Computed values

Compound	Space group	Theory	Shear elastic modulus [GPa]	Young's modulus E [GPa]
ZrGe2	I41/amd, no. 141	r2SCAN meta-GGA	79	193
NiTi2S4	C2/m, no. 12	r2SCAN meta-GGA	57	138
vaterite-type YBO3	C2/c, no. 15	r2SCAN meta-GGA	102	257
GdGa15As16	I-43m	r2SCAN meta-GGA	37	94